Ba3Si2Ge2 [Immm] by HSE06 => softest optical mode frequency at q = 0 (negative if unstable) -49.68 cm^-1